Calculated properties

the Ca1 Cd1 O2 (001) surface (space group #141) (against: water) was studied in HSE06, with the vacuum from r2SCAN, where its ionisation energy calculated with HSE06 equals 4.85 eV and its EA (HSE06) equals 2.30 eV.

the Ca1 N2 Sn1 (100) surface (space group #33) (against: water) was studied in HSE06, with the vacuum from r2SCAN, where its ionisation energy calculated with HSE06 equals 4.90 eV and its EA (HSE06) equals 2.43 eV.